Calculated properties

Formula & Space group & observed & Functional & Result \\
\hline
TlReCl$_{6}$ & F$\bar{4}$3m, cubic & - & r2SCAN & volumetric mass density 4.31 g/cm3; E$_{coh}$ per atom 3.12 eV atom⁻¹; DOS at the Fermi level 0.61 per eV per atom \\
CuAlSeS & Pnma & - & PBE & volumetric mass density 3.57 g/cm3; energy relative to competing phases 40 meV per atom; E$_{coh}$ per atom 3.84 eV atom⁻¹ \\
NaBaN & P$\bar{1}$, triclinic & - & r2SCAN+rVV10 & volumetric mass density 2.91 g/cm3; energy relative to competing phases 36 meV per atom; E$_{coh}$ per atom 3.14 eV atom⁻¹; DOS at the Fermi level 0.49 per eV per atom \\
NiCoF$_{6}$ & R$\bar{3}$, rhombohedral & - & r2SCAN & volumetric mass density 4.45 g/cm3; energy relative to competing phases 2 meV per atom; E$_{coh}$ per atom 3.88 eV atom⁻¹ \\
AlHF$_{2}$ & Ima2, orthorhombic & - & PBE & volumetric mass density 2.44 g/cm3; energy relative to competing phases 31 meV per atom; E$_{coh}$ per atom 4.33 eV atom⁻¹ \\
LaPdAl & P-62m & - & r2SCAN & volumetric mass density 6.84 g/cm3; energy relative to competing phases -18 meV per atom; E$_{coh}$ per atom 4.71 eV atom⁻¹; DOS at the Fermi level 0.68 per eV per atom \\
TlAuS$_{2}$ & P4/mbm, tetragonal & - & r2SCAN & volumetric mass density 7.67 g/cm3; energy relative to competing phases 15 meV per atom; E$_{coh}$ per atom 3.08 eV atom⁻¹ \\
SrMnCl4 & P2/c & - & r2SCAN+U & volumetric mass density 3.07 g/cm3; energy relative to competing phases 24 meV per atom \\
ThMn$_{2}$B$_{2}$ & I4/mmm, tetragonal & - & r2SCAN & volumetric mass density 8.85 g/cm3; E$_{coh}$ per atom 5.26 eV atom⁻¹; DOS at the Fermi level 0.553 per eV per atom \\
wulfenite (PbMoO$_{4}$) & I4$_{1}$/a, tetragonal & density = 6.95 g/cm³ (X-ray density) & r2SCAN & volumetric mass density 6.78 g/cm3; energy relative to competing phases -88 meV per atom; E$_{coh}$ per atom 5.26 eV atom⁻¹ \\
Rb$_{3}$NbO$_{2}$(O$_{2}$)$_{2}$ & P1, triclinic & - & r2SCAN & volumetric mass density 3.81 g/cm3; E$_{coh}$ per atom 4.42 eV atom⁻¹ \\
Ba$_{2}$ScO$_{3}$F & I4mm, tetragonal & - & r2SCAN & volumetric mass density 5.52 g/cm3; energy relative to competing phases -15 meV per atom; E$_{coh}$ per atom 6.05 eV atom⁻¹ \\
Li2PbO3 & C2/c & - & r2SCAN & volumetric mass density 6.98 g/cm3; energy relative to competing phases -36 meV per atom; E$_{coh}$ per atom 4.00 eV atom⁻¹ \\
hexagonal FeInO$_{3}$ & P6$_{3}$/mmc, hexagonal & - & r2SCAN+U & volumetric mass density 6.14 g/cm3; energy relative to competing phases 12 meV per atom \\
Ca2FeO4 & Cmce & - & r2SCAN & volumetric mass density 4.04 g/cm3; energy relative to competing phases -6 meV per atom; E$_{coh}$ per atom 5.44 eV atom⁻¹; DOS at the Fermi level 0.12 per eV per atom \\
K$_{3}$NiO$_{3}$ & P2$_{1}$/m, monoclinic & - & r2SCAN & volumetric mass density 2.68 g/cm3; energy relative to competing phases 37 meV per atom; E$_{coh}$ per atom 3.56 eV atom⁻¹ \\